Computed values

Calculations on CO₂(ads) → CO(ads) + O(ads) on Ir(211) at an O precoverage of 5.5 nm⁻² (1.09 nm² cell) with rev-vdW-DF2 (remark: this method missed its lab check on clean surfaces' barriers) yield a forward activation barrier from the adsorbed reactant of 0.83 eV, a reverse activation energy relative to the separately adsorbed products of 0.85 eV and an E_TS − E(gas-phase reactant) of 0.57 eV.
With r2SCAN meta-GGA, we obtain for wurtzite ZnO with Al on 4.17% of the cation sites and compensating vacancies on 2.08% of the cation sites (stress-free, one quasi-random Zn45Al2O48 cell, single domain) (remark: not checked against measurements) an elastic modulus C11 of 201 GPa, an elastic modulus C12 of 120 GPa, an elastic modulus C13 of 105 GPa, an elastic modulus C33 of 209 GPa and an elastic modulus C44 of 38 GPa.
Calculations on an Au substitutional on Pb (Au_Pb) in orthorhombic perovskite PbZrO₃ in Pbam (on the 4h site with 8 O neighbours at a mean 2.73 Å) with DD-RSH-CAM (remark: this charge state isn't settled) yield a minimum Au–O interatomic distance in charge state +3 of 1.99 Å, an Au displacement from the ideal lattice site, charge state +3 of 1.32 Å, a minimum Au–O interatomic distance in charge state +1 of 1.97 Å, an Au displacement from the ideal lattice site, charge state +1 of 1.34 Å, a minimum Au–O interatomic distance in charge state -1 of 2.22 Å and an Au displacement from the ideal lattice site, charge state -1 of 0.49 Å.
Calculations on Si on Ga's site next to interstitial H in zinc-blende GaAs in F-43m (charge +1, spin 1/2, about C3v symmetry, nucleus: As with 4 Ga at 2.43 to 2.46 Å, 3.66 Å from the atom with the most spin, mean of 3 alike) with DD-PBE0 on HSE06 geometries (remark: this charge is never the stable one; the isotropic part lacks core polarization) yield a ⁷⁵As isotropic hfcc of 41.8 MHz and a ⁷⁵As dipolar hyperfine coupling A_dip (A∥ = A_iso + 2A_dip) of 6.54 MHz.
With HSE06-D3(BJ)//r²SCAN+rVV10, we obtain for the ligand transfer F* + AlCl(CH3)2 → CH3* + AlFCl(CH3), which hands CH3 to a top Al atom (originally bonded to 6 F; already with 1 CH3 in place of as many F) on α-AlF₃(011̄2), six-coordinated site (1.92 nm² cell) (remark: r2SCAN+rVV10 missed its lab check on barriers; a lower path may exist) a ΔE‡ relative to the adsorbed state of 2.19 eV, a transition-state energy relative to the separated reactants of 0.09 eV and a reverse barrier from the adsorbed products of 0.53 eV.
Calculations on Cᵢ migration in HfB₂ in P6/mmm (in the slowest direction, along [001]) with r²SCAN + harmonic transition-state theory (remark: not checked against measurements; most of the impurity would be trapped at vacancies, so a measured diffusivity would be lower) yield a log10 diffusivity (m²/s, T = 100 °C) of -35.3, a log10 diffusivity (m²/s, T = 400 °C) of -22.1, a log10 diffusivity (m²/s, T = 800 °C) of -16.0, an activation energy for diffusion from the Arrhenius slope at 400 °C of 2.18 eV and a log₁₀ of the diffusivity prefactor in m²/s at 400 °C of -5.8.
Calculations on the band of the Si-O stretch of O bonded to Ge and Si (mixed with the bend of OH bonded to Ge; Ge-O stretch of O bonded to Ge and Si; 2 modes per cell) at the reacting site before the step Ge-O-H* + HfCl4 → Ge-O-HfCl3* + HCl (earlier: GeCl4 binds at O-H and loses Cl as HCl, then H2O replaces the grafted group's Cl with OH, releasing HCl (three times)) on α-cristobalite SiO2(101) with 4.9 single silanols per nm² (1.6 nm² cell) with DFT (PBEsol) (remark: such values missed their lab check in r2SCAN+rVV10) yield a harmonic vibrational frequency (intensity-weighted average) of 1118 cm⁻¹.
With HSE06 on r²SCAN geometries, we obtain for an O atom (bonded to 1 Ga and 2 Zn; 3.01 Å from the defect) (the higher in coupling of 2 such) at an O vacancy holding one H (charge -1; as H on metal; the missing O was bonded to 1 Ga and 2 Zn; nearest metals Ga at 1.8 Å, Zn at 1.9 Å, Zn at 2.5 Å, Ga at 2.9 Å and Zn at 3.4 Å) in amorphous In-Ga-Zn-O (In:Ga:Zn = 1:3:6) (remark: such values missed their lab check; a learned potential made the glass; it may ionize in a larger cell; metals trap two of the electrons, and in HSE06 such forms are almost never as stable as charge +1) a nuclear quadrupole coupling constant C_Q of ¹⁷O of 4.98 MHz.
Calculations on amorphous-phase Ru₃₆Si₂₄O₄₀ (melt-quenched) with DFT (PBEsol) (remark: its elements have begun to separate, so it may depend on the cell's size; a learned potential made the glass) yield a mass-to-volume ratio m/V of 5.97 g/cm3.
With rev-vdW-DF2, we obtain for NH₂N adsorbed on the Pt(111) surface (remark: this method missed its lab check) a formation energy (reference species: NH₃(g), H₂(g)) of 1.37 eV.
Calculations on WF₆ adsorbed at bare 4H-SiC (112̄0) (coverage 0.93 per nm², reacted: split into WF4 (on C and Si) and 2 × F (on Si), 2 W-F bonds opened) with r²SCAN+rVV10 (remark: this method missed its lab check; other products may be lower) yield an E_ads for reactive adsorption from the gas phase (negative if exothermic) of -4.76 eV.
With HSE06 ΔSCF on r²SCAN+rVV10 geometries, we obtain for a Cl atom (in Cl3Zr; bonded to Zr; one of 3 alike) of reacted ZrCl4 (split into Cl3FZr (with F from the slab, on F) and Cl (on Si)) on Si(111), with one F on each top Si atom (coverage 0.87 per nm²) (remark: not checked against measurements; an idealized termination; other products may be lower) a Cl 2p3/2 core-electron binding energy shift (ΔCEBE) relative to Cl bound to Zr in an isolated ZrCl₄ molecule of -0.95 eV.
Calculations on a Ga atom (bonded to 5 O at 1.86 to 1.98 Å) in amorphous InGaO_x (In/Ga = 3/1) (defect-free, quenched sample 6) with r2SCAN meta-GGA (remark: such values missed their lab check; a learned potential made the glass; the sign means little, as η is near 1) yield a gallium-71 quadrupolar coupling C_Q of 9.5 MHz and a η_Q of 0.94.
With optB88-vdW//rev-vdW-DF2, we obtain for CH3CH2OH adsorbed on Mo(110) precovered with 1.1 PhMe per nm² (1.75 nm² cell) (remark: the same calculation in rev-vdW-DF2 missed its lab check on clean surfaces) a binding energy to the surface (negative if bound) of -0.90 eV.
Calculations on the reaction Si-O + HCl → Si-Cl + H-O of one molecule with one Si-O bond in boron-doped amorphous silica (4 B per 15 Si, Si₃₀B₈O₇₂ supercell) (at one 1.62 Å bond picked as typical, with the attacked Si bonded to 4 O, and the leaving O to 2 Si at an angle of 130° to the bond) with r²SCAN on r²SCAN+rVV10 geometries (remark: the same calculation in r2SCAN+rVV10 missed its lab check on reaction energies; the glass is a bond-switching model) yield an energy of the product minus that of the free molecule plus the empty glass of 1.04 eV.
With DFT (PBEsol), we obtain for TiN in Fm3̄m (in shear on (111) along [1-10], other stresses relaxed) (remark: not checked against measurements; in r2SCAN an instability sets in before the peak) an engineering shear strain at peak shear stress of 24.5 %.
Calculations on Ti on Ga's site next to a vacancy of Ga in beta-Ga2O3 in C2/m (in its lowest form at each charge) with r2SCAN meta-GGA (remark: the spin is unsure; the supercell may bias an open shell's anisotropy; not checked against measurements) yield a strain derivative of the defect formation energy, dE_f/dε, for biaxial tension in the (001) plane, q = +1, E_F at the VBM of 72 meV/% and a formation energy change per unit tensile strain under [100] uniaxial stress, q = +1, E_F at the valence band maximum of -19 meV/%.
Calculations on initially bare rutile TiO2(110), after replacing 3.5 O per nm² by S (1.15 nm² cell) with r²SCAN+rVV10 (remark: sensitive to the slab's thickness) yield a q_Ti from Bader analysis before modification, averaged over surface Ti that will bond to 1 added S of 2.33 e, an avg. Bader partial charge, surface Ti carrying 1 added S, after modification of 2.25 e, an initial mean bond distance to back-bonded O neighbors, intact bonds, for surface Ti that takes up 1 added S of 1.965 Å and a mean bond distance from surface Ti carrying 1 added S to its back-bonded O neighbours, intact bonds, after modification of 1.934 Å.
Calculations on the reactant complex of the gas-phase reaction Ru(acac)2(CO)2 + C6H5OH → Ru(OC6H5)(acac)(CO)2 + Hacac (singlet; second reactant: a molecular model of a phenolic hydroxyl; surface modeled: an oxidised carbon mask, or a resist; Hacac: acetylacetone (enol), acac: acetylacetonate) with ωB97X-D3(BJ) yield a S − S(separated reactants) at 298 K and 1 bar of -176.9 J/(mol K) and an overall charge on the first reactant's atoms by Hirshfeld (stockholder) partitioning of 0.10 e.
With PBE0-D3(BJ)/SMD//B3LYP-D4, we obtain for the wet-etch step in which H₃PO₄ in water breaks the Sn-O bond of the SnO₂ cluster model Sn(OH)F₂-OSn(OH)₃ (3 further explicit waters, etchant at 1 mol/L, a path on which the metal first binds the new group) (remark: this method missed its lab check; the change with temperature is unreliable; rough, as its top isn't a saddle; the metal has fewer neighbors than in many solids, so may react far more easily than its film; the metal may hold too few waters; ωB97M-V's barriers on metals are below measured ones; forms with a further bridge, which can be much lower, were left out) a log10 of the Eyring rate constant per bond (s⁻¹) at 80 °C and 1 M etchant of 6.1 and a log10 of the Eyring rate constant per bond (s⁻¹) at 160 °C and 1 M etchant of 7.4.
Calculations on the reaction O-H* + InCl3 → O-InCl2* + HCl (first ligand exchange) on amorphous InGaZnO₄ with a surface OH density of 6.9 nm⁻² (1.16 nm² cell) with RPBE//r²SCAN+rVV10 (remark: not checked against measurements; a more strongly bound state lies off this path; one patch of a glass that a learned potential made; the gas binds more strongly elsewhere, from where a barrier would be higher) yield a pre-reaction adsorption energy (negative = energetically favorable) of -0.64 eV.
With LAK with a full core hole on r²SCAN geometries, we obtain for an O atom (neighbours Ga at 1.80 Å (which has 4 O), Ga at 1.83 Å (4 O), Zn at 1.94 Å (4 O)) in amorphous In-Ga-Zn-O (In:Ga:Zn = 1:2:1) (defect-free, quenched sample 5, 1 eV broadening, energy scale calibrated to ZnO's measured peak) (remark: such values missed their lab check; a learned potential made the glass) an O K-edge absorption onset at a cross section of 0.25 Mb of 532.42 eV, a center of mass of the O K-edge XAS spectrum between 528 and 548 eV of 538.91 eV, an O K-edge XANES peak energy (peak 1 of 2) of 535.7 eV and an E_peak (O K-edge XAS, 2nd of 2 peaks) of 541.2 eV.
Calculations on the band of the symmetric N-C stretch of CH3 bonded to N (one mode per cell) at the reacting site after the step SiMe3(NMe2) → SiMe3* + NMe2* on Ag(111) with no preadsorbed species (1.2 nm² cell) with r²SCAN+rVV10 (remark: such values missed their lab check in r2SCAN+rVV10; the product may have lower forms) yield a harmonic frequency of 922 cm⁻¹ and a harmonic frequency ω of the deuterated analog (D for H) of 808 cm⁻¹.
With PBE0-D3(BJ) on r²SCAN+rVV10 geometries, we obtain for the reaction Te-O + NH3 → Te-NH2 + H-O of one molecule with one Te-O bond in amorphous TeO2 (at the bond with the lowest transition state found) (remark: barely checked against measurements; a learned potential made the glass; probably about 0.2 eV too low, to judge by coupled cluster on molecules) an E_a (from the molecule's lowest state next to the bond) of 0.53 eV.
Calculations on an Y–vacancy defect pair (Y_Al–V_N) in w-AlN (charge -2, spin 1/2, about Cs symmetry) with PBEsol on HSE06 geometries yield a summed spin population Σρ(Al) of 0.51 electrons, a summed spin population Σρ(N) of 0.26 electrons and a summed spin population Σρ(Y) of 0.24 electrons.
With r²SCAN with a full core hole, we obtain for an O atom (neighbours Ga at 1.82 Å (which has 4 O), Zn at 1.92 Å (4 O), Zn at 1.93 Å (4 O); 2.99 Å from the defect) at an O vacancy (charge 0; the missing O was bonded to 4 Zn; nearest metals Zn at 1.5 Å, Zn at 1.5 Å, Zn at 1.8 Å, Ga at 2.9 Å and Zn at 3.0 Å) in amorphous GaZnO_x (Ga/Zn = 1/2) (remark: such values missed their lab check; a learned potential made the glass) an O K-edge onset energy relative to that of the same atom in the defect-free cell of -0.45 eV and an O K-edge XAS centroid shift vs. the same atom in the defect-free structure of 0.09 eV.
Calculations on a near-interface interstitial H atom in the pseudomorphic In₀.₅Ga₀.₅P-on-GaAs(001) stack (4.2 Å into the GaAs from interface 1, bonded to 1 As + 1 Ga at charge +1, bonded to 1 Ga at charge -1) with HSE06 hybrid DFT (remark: one site in one model) yield a net spin moment of the cell at charge -1 of 0.00 μB, a d(H–Ga), shortest bond of the H atom, q = -1 of 1.670 Å and an intrinsic atomic orbital charge, H atom, q = -1 of -0.19 e.
Calculations on an ordered monolayer of the carboxylic acid C12H25NO2 (R-COOH → RCOO* + H*, R = 11-aminoundecyl, H* on a surface anion) on adsorbate-free α-Al₂O₃(0001) (5.11 molecules per nm², 1 per cell) with optB88-vdW on rev-vdW-DF2 geometries (remark: not checked against measurements) yield a SAM formation energy per molecule vs the unfunctionalized surface and gas-phase precursor (negative if exothermic) of -3.62 eV.
With harmonic transition-state theory on optB88-vdW//rev-vdW-DF2, we obtain for the reaction Ni(CH2CHCH2)(Cp)* → Ni(CH2CHCH)(Cp)* + H* on Ni/Si-terminated NiSi(111) precovered with 2.6 H per nm² (1.16 nm² cell) (remark: the same calculation in rev-vdW-DF2 missed its lab check on clean surfaces' barriers; the layer rearranges into a higher form than its reference, and a lower one may exist; the surface itself rearranges; may be too fast, as any rise to the separated fragments isn't counted) a log10 k_f(200 °C) in s⁻¹ of 0.3, a log10 k_f(300 °C) in s⁻¹ of 2.5 and a log10 k_f(400 °C) in s⁻¹ of 4.0.
With rev-vdW-DF2, we obtain for the reaction Hf(N(CH3)2)4(NH2)* + H* → Hf(N(CH3)2)3(NH2)* + HN(CH3)2* on Hf/N-terminated HfN(100) (remark: this method missed its lab check; a much lower path may exist) an energy barrier measured from the isolated adsorbed reactants of 1.95 eV.
Calculations on AlH(CH₃)₂Cl* + Cu* → Al(CH₃)₂Cl* + CuH* on θ-CuAl₂(101) with mixed Al/Cu termination with harmonic transition-state theory on optB88-vdW//rev-vdW-DF2 (remark: the same calculation in rev-vdW-DF2 missed its lab check on barriers; a bond is so stretched that an adsorbate may be little more than its pieces; the saddle has no imaginary mode on a rigid slab) yield a log10 of the forward rate constant in site⁻¹ s⁻¹ at 200 °C and unit coverages of 9.3, a log10 of the forward rate constant in site⁻¹ s⁻¹ at 300 °C and unit coverages of 9.9 and a log10 of the forward rate constant in site⁻¹ s⁻¹ at 400 °C and unit coverages of 10.3.
Calculations on an O atom (bonded to 3 Ga; 3.21 Å from the defect) at an O vacancy holding two H (charge +2; as one H on metal and a hydroxyl; the missing O was bonded to 2 In and 1 Ga; nearest metals Ga at 1.9 Å, In at 2.7 Å, Ga at 3.0 Å, Ga at 3.2 Å and In at 3.4 Å) in amorphous In-Ga oxide (In:Ga = 1:2) with r2SCAN meta-GGA (remark: such values missed their lab check; a learned potential made the glass) yield a nuclear quadrupole coupling constant C_Q of ¹⁷O of 6.24 MHz and a η_Q of 0.12.